Computed values

HSE06 with spin–orbit coupling predicts that an InAs/InAs1−xPx (x = 0.1875) heterostructure (substrate: InAs(001)) has a conduction band offset (InAs0.8125P0.1875 relative to InAs) of 0.0819 eV, a valence band offset (InAs relative to InAs0.8125P0.1875) of 0.0474 eV, a calculated band gap of InAs of 0.300 eV and a calculated band gap of InAs0.8125P0.1875 of 0.429 eV.
HSE06 with spin–orbit coupling gives Si0.25Ge0.75/Si on Si0.25Ge0.75(001) a conduction band offset (Si relative to Si0.25Ge0.75) of -0.693 eV, a valence band offset (Si0.25Ge0.75 relative to Si) of 0.395 eV, a calculated band gap of Si0.25Ge0.75 of 0.925 eV and a calculated band gap of Si of 0.627 eV.
r²SCAN+rVV10 predicts that W(110) on Al2SiO5(101) (andalusite structure) (remark: this method failed a lab check: a work of adhesion's change between two substrates) has an ideal work of separation (W_sep) of 1.24 J/m2, a work of adhesion (capped at twice the metal surface energy) of 1.24 J/m2 and a wetting angle θ of 133 °.
r²SCAN+rVV10 gives CaSe(100)/BaZrO3(100) a separation work of 1.35 J/m2, a shortest interatomic distance across the interface of 2.71 Å and an interfacial dipole of 0.866 eV.
r2SCAN predicts that Yb on AlSb(110) has an interfacial energy of -2.69 J/m2.
r²SCAN+rVV10 predicts that Pnma Sr3SiO(010) on Pnma Sr2Si(100) has a separation work of 1.13 J/m2, a shortest interatomic distance across the interface of 2.29 Å and an interfacial dipole of 0.291 eV.
r²SCAN+rVV10 with HSE06 band edges gives the cubic CdS(110)/BAs(110) heterointerface a valence band offset (CdS relative to BAs) of -1.74 eV and a conduction band offset (CdS relative to BAs) of -1.38 eV.
r²SCAN+rVV10 predicts that tetragonal Y4In2O [I4/mmm] (partner: Al(001), face: (0 0 1)) has an adhesion energy per unit area on Al(001) calculated with r2SCAN+rVV10 of 1.87 J/m2.
r²SCAN+rVV10 predicts that CaCN2(01-12)/trigonal SiO2(10-10) has a shortest interatomic distance across the interface of 1.72 Å.
r²SCAN+rVV10 predicts that WS2(0001)/NaInSe2(11-20) has a separation work of 0.288 J/m2, a shortest interatomic distance across the interface of 3.11 Å and an interfacial dipole of 0.0158 eV.
HSE06 with spin–orbit coupling gives In0.1875Al0.125Ga0.6875As0.5P0.5/GaAs0.5P0.5 on GaAs(001) a conduction band offset (GaAs0.5P0.5 relative to In0.1875Al0.125Ga0.6875As0.5P0.5) of 0.0753 eV, a valence band offset (In0.1875Al0.125Ga0.6875As0.5P0.5 relative to GaAs0.5P0.5) of -0.119 eV, a calculated band gap of In0.1875Al0.125Ga0.6875As0.5P0.5 of 1.78 eV and a calculated band gap of GaAs0.5P0.5 of 1.73 eV.
r²SCAN+rVV10 with HSE06 band edges predicts that a MnAl(201) contact to K2Se(110), coincidence cell 2 (remark: this method failed a lab check: a barrier's change between two metals on one substrate) has a Schottky barrier height for electrons of 0.226 eV and a Schottky barrier height for holes of 2.73 eV.
r²SCAN+rVV10 gives ZrS(001)/bcc W(100) a separation work of 2.87 J/m2, a shortest interatomic distance across the interface of 2.34 Å and a work function difference (ZrS minus W) of -0.695 eV.
r²SCAN+rVV10 with HSE06 band edges predicts that a PdAs2(100) contact to BaSnO3(100) (remark: this method failed a lab check: a barrier's change between two metals on one substrate) has a Schottky barrier height for electrons of -0.191 eV and a Schottky barrier height for holes of 2.78 eV.
r²SCAN+rVV10 predicts that Cu2ZnSnSe4(100)/tetragonal PbTiO3(100) has a separation work of 0.343 J/m2, a shortest interatomic distance across the interface of 2.82 Å and an interfacial dipole of -0.655 eV.
r²SCAN+rVV10 gives fcc Co(111)/cubic CdSe(110), coincidence cell 2 (remark: this method failed a lab check: work of separation) a separation work of 1.50 J/m2.